Simulation summary

r2SCAN run on intermetallic TiAl2(010) surface (Cmmm) finished: work function = 4.2 eV
PBEsol run on intermetallic ScZr2Pt2 (I4/mmm) finished: bulk modulus = 148 GPa
r²SCAN+U run on Ca8Mg5Fe2Si16O48 (C2) finished: volume = 11 Å³ per atom
r2SCAN run on magnesium cadmium sulfide (Mg2CdS3) (P3m1), (10-11) surface plane finished: surface energy = 0.5 J/m²
r2SCAN run on sodium bismuth niobium oxide (Na12BiNb3O16) (R3m) finished: energy of formation = -2.2 eV per atom
r²SCAN+rVV10 run on intermetallic Pt2Cu(013) surface (Pnma) finished: surface energy = 2.1 J/m²
a search for surface states (r²SCAN+rVV10) run on magnesium beryllium telluride (MgBe2Te3) (Cmc2_1) (remark: may differ on a face or cut of like energy) finished: calculated part of the gap that surface states fill = 0.17 eV, calculated reach of filled surface states into the gap = 0.00 eV, calculated reach of empty surface states into the gap = 0.17 eV
HSE06 run on magnesium cadmium oxide (MgCd4O5) (I-4) (remark: or more) finished: least vertical distance from the electrons' band to the next, near its edge, in HSE06 = 3 eV, least vertical distance from the electrons' band to the next, near its edge, in HSE06, up to 5 eV = 5.00 eV
HSE06 run on rubidium copper protactinium sulfide (RbCu2PaS4) (C2/m) finished: calculated least direct gap = 2.11 eV
r2SCAN run on Ca3SbN (Cmcm) (remark: the magnetic order is undecided) finished: largest atomic moment = 0.07 μB, magnetisation = 0.05 T, size of the spin polarisation at Fermi level = 77 %
r2SCAN run on palladium selenide (Pd4Se) (P-42_1c) finished: bulk modulus = 149 GPa
r²SCAN+rVV10 run on LaMgPd (P-62m) finished: shear modulus = 22 GPa, Young's modulus = 59 GPa
r2SCAN run on KTi17Ta3C14O10 (P-3m1) finished: density = 5.37 g/cm³, energy above competing phases = 55 meV/atom, cohesive energy = 7.06 eV/atom, states at Fermi level = 0.26 per eV per atom
HSE06 with spin-orbit coupling run on sodium bismuth telluride (NaBiTe2) (R-3m) finished: excess of the least direct gap over the band gap by HSE06 with spin-orbit coupling = 0.09 eV, narrowing of HSE06's band gap by spin-orbit coupling = 0.85 eV
r²SCAN+rVV10 run on potassium silver telluride (K3AgTe) (R3c) finished: shear modulus = 2 GPa, Young's modulus = 6 GPa
r2SCAN run on Cd4SeS3 (I-42m) finished: calculated band gap = 1.4 eV
r²SCAN+rVV10 run on Cs6RbSiAs7S15 (P1) finished: volume = 31 Å³ per atom
r2SCAN run on intermetallic HfAu2 (I4/mmm), without spin polarization finished: bulk modulus = 170 GPa
r2SCAN run on Cu3Re2O9 (P-1) finished: net moment = 0.1 μB per atom
r2SCAN run on zinc vanadium oxide (ZnV7O17) (P-1) finished: largest atomic moment = 0.66 μB, magnetisation = 0.00 T, lead of parallel spins over the best other order = -1 meV per magnetic atom
HSE06 run on Na3Ge3TaSi2O14 (P1) finished: calculated least direct gap = 5.63 eV, calculated band gap with spin-orbit coupling = 5.62 eV
revTPSS run on NaAuIn3Pb (Cmcm) finished: energy of formation = -0.1 eV per atom
r²SCAN+rVV10 run on Pt7AuSb16 (P-1) finished: density = 10.59 g/cm³, energy above competing phases = 5 meV/atom, cohesive energy = 4.27 eV/atom, states at Fermi level = 0.20 per eV per atom
HSE06 run on ZnSiS3 (C2/m) finished: energy of formation = -0.8 eV per atom
HSE06 run on gallium aluminum sulfide (GaAlS3) (P3c1) finished: calculated least direct gap = 3.28 eV
r2SCAN run on lanthanum copper aluminum oxide (La4CuAl3O12) (R-3c), neutral oxygen-site vacancy, under oxygen-rich conditions finished: defect formation energy = 2.5 eV
r²SCAN+rVV10 run on magnesium cadmium selenide (MgCd4Se5) (I-4), (310) surface plane finished: surface energy = 0.6 J/m²
G0W0 with spin-orbit coupling run on HgTe (P3221) finished: calculated band gap = 0.9 eV [experiment: HgTe (zincblende, F-43m): band gap 0.0 eV (298 K, zero-gap, direct)]
band alignment in G0W0 (on r²SCAN's bands) run on tetragonal NaBH4(110) surface (P4_2/nmc) finished: ionisation energy by G0W0 at the most stable face = 9.37 eV, electron affinity by G0W0 at the most stable face = -0.37 eV
r²SCAN+rVV10 run on cesium neodymium sulfide (CsNdS2) (R-3m) (remark: 4f moments left out) finished: net moment = 0.0 μB per atom
r²SCAN+rVV10 run on CsLi17VSb5S24 (P1) finished: net moment = 0.0 μB per atom
r2SCAN run on Zr30NiIn4CBi18(0001) surface (P31m), without spin polarization finished: surface energy = 1.1 J/m²